Computed values

r2SCAN on r2SCAN+rVV10 geometries gives a Mo atom (bonded to 6 F, and to O of the surface) of intact adsorbed MoF6 on clean monoclinic HfO2(001) surface (adsorbed at a surface density of 0.95 × 10¹⁴ per cm²) (remark: the surface is metastable, as it has a lower form; partly dissociated, with a bond stretched by over 18%; at best metastable, as a reacted form is lower; a bond of the surface opens) a ground-state Bader charge of Mo of 3.05 e.
DD-RSH-CAM predicts that Rh incorporated on the Sc sublattice (RhSc) in cubic scandium oxide (Ia-3) (Wyckoff 8a site, 6-fold coordinated by O, mean neighbour distance 2.12 Å) has a ZPL (h⁺ capture at q = -1) of 4.71 eV, a relaxation energy E_rel (hole capture, initial charge -1) of 1.73 eV, a mean energy of the phonons coupled to hole capture by a centre of charge -1 of 57 meV, a lower-bound estimate of the Huang–Rhys parameter S for hole trapping in charge state -1 of 30.4, a classical hole capture barrier (q = -1) of 1.28 eV and an emission peak energy for radiative hole capture in charge state -1 of 2.98 eV.
r2SCAN + one-dimensional multiphonon theory with HSE06 coupling predicts that Sn incorporated on the Al sublattice (SnAl) in sapphire (alumina) (total magnetic moment 0 μB for q = +1 and 1 μB for q = 0) (remark: one charge is never the lowest (negative U); from an extrapolated curve; near or past the s-wave limit, so it only shows fast capture; such values missed their lab check badly, and real capture can be far faster) has an electron capture cross-section σn at room temperature via direct multiphonon emission, defect charge q = +1 before capture of 1.2e-12 cm².
HSE06 on r2SCAN geometries gives an O atom (bonded to 4 In; 3.36 Å from the defect) at an O vacancy with one H 2.6 Å away (charge -1; as H on metal; the missing O was bonded to 3 In and 1 Zn; the metals nearest to the vacant site are Ga at 1.7 Å, In at 1.7 Å, In at 2.5 Å, In at 2.9 Å and Zn at 3.2 Å) in amorphous 4:1:1 indium-gallium-zinc oxide (remark: such values missed their lab check; a learned potential made the glass; metals trap two of the electrons, and in HSE06 such forms are almost never as stable as charge +1) a ¹⁷O quadrupolar coupling constant C_Q of -2.26 MHz.
RPBE//r2SCAN+rVV10 gives the reaction Cl(g) → Cl(surface) on 8.2 Cl atoms nm⁻² on initially bare CoSi2(111) ending in a Si-Co-Si trilayer (cell area 1.10 nm²) (remark: not checked against measurements) an integral reaction energy at this coverage, averaged from zero coverage of -2.99 eV.
rev-vdW-DF2 with HSE06 band edges predicts that N on As's site in Al4Sb3As (P-43m) (an ordered alloy, with the pure elements as reservoirs) (remark: not checked against measurements) has a ΔHf (EF = E_VBM + Eg/2) of 0.33 eV and a favored charge state for the Fermi level at the gap center of 0.00 e.
r2SCAN+rVV10 gives the band of the torsion of OH bonded to Ga (mixed with the rock of CH3 bonded to Sn; one mode per cell) at the reacting site after the step O-SnMe3* + H2O → O-SnMe2(OH)* + CH4 (earlier: SnMe4 binds at O-H and loses Me as CH4) on amorphous InGaZnO4 with a surface OH density of 6.9 nm⁻² (simulation cell of 1.2 nm²) (remark: such values missed their lab check in r2SCAN+rVV10; one small patch, and a learned potential made the glass; the product may have lower forms) a wave number (harmonic) of 729 cm-1 and a harmonic wavenumber after deuteration (H → D) of 511 cm-1.
DD-r2SCAN predicts that a Mg–H defect pair (Mg_Al–H_i) in 2H-aluminum nitride (total magnetic moment 1 μB for q = +1 and 0 μB for q = 0) (remark: such values missed their lab check) has a vertical emission energy for radiative capture of an electron by the defect in charge state +1 of 5.11 eV and a vertical optical ionization energy, hole to the valence band, initial charge state +1 of 1.54 eV.
r2SCAN+rVV10 gives CH4 adsorbed on Br-terminated Si(100)-(2×1) with one Br per dimer atom (molecular adsorption, coverage 0.85 nm⁻²) a closest-contact distance between adsorbate H and surface Br atoms not bonded to each other of 3.15 angstrom and a largest adsorption-induced change in C-H bond length of 0.001 angstrom.
DFT-r2SCAN predicts that a Zn atom (bonded to 5 O; 3.96 Å from the defect) at interstitial H (charge -1; as H on metal; nearest metals Zn at 1.7 Å, Zn at 2.0 Å, Zn at 2.4 Å, Zn at 2.5 Å and Zn at 2.9 Å) in amorphous Ga-Zn oxide (Ga:Zn = 1:5) (remark: such values missed their lab check; a learned potential made the glass; usually not the lowest form at this charge) has a C_Q (e²qQ/h) of ⁶⁷Zn of -11.1 MHz and a quadrupolar asymmetry parameter ηQ of 0.27.
DFT-r2SCAN predicts that an In atom (bonded to 5 O; to 6 O without the defect; 2.78 Å from the defect) at interstitial H (charge -1; as H on metal; nearest metals In at 1.9 Å, In at 2.0 Å, In at 2.8 Å, In at 3.0 Å and In at 3.3 Å) in amorphous In2O3 (remark: such values missed their lab check, which had only other elements; a learned potential made the glass; usually not the lowest form at this charge) has a nuclear quadrupole interaction constant C_Q(¹¹⁵In) of 338 MHz and a quadrupolar asymmetry parameter ηQ of 0.72.
r2SCAN+rVV10 predicts that C2H6 on the bare aluminum (111) surface (molecular adsorption, coverage 0.91 nm⁻²) (remark: this method missed its lab check) has an E_slab+ads − E_slab − E_ads,free of -0.18 eV.
DFT-HSE06 gives an O vacancy close to the interface of polar 4H-SiC surfaces with nitrided SiO2 (0.4 Å into the amorphous SiO2 from interface 1, the Si face, (0001), of 4H-SiC against nitrided SiO2, total charge +1, reaction: Si-H-Si → Si-Si + H on a nearby anion) (remark: one path at one site in one model; not checked against measurements) a forward activation energy of 1.79 eV, a reverse activation energy of 1.28 eV and an energy change of the reaction (products minus reactants) of 0.51 eV.
r2SCAN+rVV10 predicts that an α-In2Se3-type monolayer of Ga2Se2Te (Se-Ga-Se-Ga-Te from the bottom) (the polar form is the one with its fourfold metal below, in a form with the polarity reversed, on its own relaxed lattice) (remark: not checked against measurements; the gap closes away from the polar form, so it's sensitive to the k-mesh) has an energy relative to the polar phase of 22.22 meV per 5-atom cell.
r2SCAN+rVV10//rev-vdW-DF2 predicts that *CH3CH2I → *C2H5 + *I on PF3*-precovered Rh(111), 3.0 PF3* nm⁻² (A = 1.01 nm²) (remark: not checked against measurements; the slab's lower magnetic state isn't used) has a reaction energy relative to isolated adsorbed species, without coadsorbate interactions of -1.36 eV.
r2SCAN+rVV10 gives Cr incorporated on the Sb sublattice (CrSb) in stibnite (antimony trisulfide) (Wyckoff position 4c, coordinated by 5 S at an average distance of 2.70 Å) a number of unpaired electrons (q = 0) of 3, a number of unpaired electrons (q = -1) of 4, a number of unpaired electrons (q = -3) of 4, a m_loc(Cr), q = 0, PAW-sphere projection of 2.78 Bohr magnetons, a m_loc(Cr), q = -1, PAW-sphere projection of 3.30 Bohr magnetons and a m_loc(Cr), q = -3, PAW-sphere projection of 3.31 Bohr magnetons.
DFT-PBEsol predicts that Mo replacing Ta at a ⟨100⟩ dislocation of edge character in tantalum (Ta) (Im-3m) (slip vector ⟨100⟩ on (011), line sense along ⟨011⟩, one defect per 9.3 Å of dislocation length) has a nearest-neighbor distance of Mo at the dislocation core of 2.60 angstrom, a net charge of Mo at the dislocation core from Löwdin population analysis of 0.02 e, a lowest-energy site to core center distance of 1.2 angstrom and an excess Voronoi volume of its most stable site in the clean dislocation core of -9.6 %.
r2SCAN+rVV10 predicts that a free-standing (-111) film of 6 cation layers cut from monoclinic (P21/c) ZrO2 (with 2 H2O taken up on each face, doped with 1 Ge for Zr per 44 Å² cell, dopants in the outermost cation layer) (remark: not checked against measurements; sensitive to the arrangement of H) has a change in vacuum-level discontinuity on dopant incorporation (surface near the dopants minus remote surface) of -0.42 eV.
ωB97M-V/SMD//B3LYP-D4 gives the intermediate for Ge-O bond breaking in wet etching of GeO2 by aqueous OH⁻ (cluster model Ge(OH)3-OGe(OH)3) (4 further explicit waters, etchant at 1 mol/L, associative path; at this point: adduct) a Wiberg bond order between the central Ge and the leaving O of 0.53, an IAO atomic charge at the Ge centre of 1.71 e and a q_IAO(leaving O) of -0.94 e.
RPBE//rev-vdW-DF2 gives the reaction Al(C2H5)(acac)* → Al(C2H5)* + acac* on Al/Cu-terminated η2-CuAl(001) (axes b < c < a) (acac: acetylacetonate) an activation energy from the adsorbed reactant of 1.34 eV.
RPBE on rescaled r2SCAN geometries predicts that a free-standing [100] nanowire (d = 1.29 nm) of titanium trialuminide (Al3Ti) (I4/mmm) (D022, Al24Ti8 per repeat unit, i.e. 32 atoms) (remark: not checked against measurements) has an energy per atom relative to the bulk crystal at 0 K of 0.561 eV/atom and a surface excess energy based on nominal area at 0 K of 1.81 J/m^2.
r2SCAN with HSE06 band edges gives Pt incorporated on the Cd sublattice (PtCd) in zinc-blende cadmium sulfide (F-43m) a zero-phonon line for electron capture in charge state +1 of 1.16 eV, a reorganization energy for electron capture by the q = +1 defect of 0.22 eV, an average vibrational quantum for electron capture by a centre of charge +1 of 41 meV, a classical nonradiative multiphonon (NMP) barrier for electron capture in charge state +1 of 1.01 eV and a full width at half maximum of the emission band at room temperature for electron capture at charge +1 of 0.27 eV.
PBEsol on HSE06 geometries predicts that a Ge–Mn defect pair (GeGa–MnGa) in wurtzite gallium nitride (P6_3mc) (0 charge state, S = 5/2, symmetry close to C1) has a summed spin population Σρ(Ga) of 0.16 electrons, a summed spin population Σρ(Ge) of 0.02 electrons, a summed spin population Σρ(Mn) of 4.35 electrons and a summed spin population Σρ(N) of 0.48 electrons.
DFT-PBEsol predicts that the Zn_3 cluster on a 1T-PtSe2 monolayer (most stable configuration found, no reaction with the surface) (remark: the same calculation in r2SCAN+rVV10 missed its lab check) has a binding energy per atom relative to isolated adatoms (positive = bound) of 0.18 eV, an energy required to detach a single atom from the cluster onto the bare surface as an isolated adatom of 0.31 eV, an excess energy per atom relative to the bulk metal of 1.04 eV and an average binding energy per atom of the supported cluster, free-atom reference (positive = bound) of 0.54 eV.